DFT results

compound & symmetry & system & method & remark & result & lab value \\
\hline
magnesium sulfide & P4_2/mnm & -1% (110) biaxial strain & GGA-PBEsol & - & energy relative to the unstrained cell 1.366 meV/atom; mean in-plane stress, positive in tension -0.929 GPa & - \\
Co2PtNiAlSi & I2_12_12_1 & -0.5% (100) biaxial strain & GGA-PBEsol & - & volume 13.2 Å³/atom & - \\
scandium oxyiodide & C2/m & - & DFT-LDA & doubtful: it includes the strain energy of another functional's geometry & formation energy -2.97 eV/atom & - \\
InAl2P3 & I-4m2 & +2% uniaxial strain along [001] & GGA-PBEsol & - & energy relative to the unstrained cell 1.954 meV/atom; uniaxial stress, positive in tension 1.483 GPa & - \\
SbTaO4 & Cmc21 & - & r2SCAN meta-GGA & - & density 7.339 g/cm³; mean distance to the nearest neighbour 1.955 Å; lattice constant a 3.924 Å; lattice constant b 14.71 Å; lattice constant c 5.750 Å; mean distance from the Sb site to its 6 nearest neighbours 2.416 Å & SbTaO4 (stibiotantalite, Pna21): density = 7.53 g/cm³ \\
BeMgSn2Sb4 & I-42m & - & TASK & doubtful: the gap is so narrow that the bands may be inverted & hole mass (harmonic mean over directions) 0.109 m_e & - \\
Sb3As & R-3m & - & SOGGA & doubtful: it relaxed to a cell whose proportions differ from the given one's by over 8%; without LO-TO splitting & highest zone-center phonon 162 cm-1 & - \\
Nb3Pd & Pm-3n & - & r2SCAN meta-GGA & - & bulk modulus 197 GPa & - \\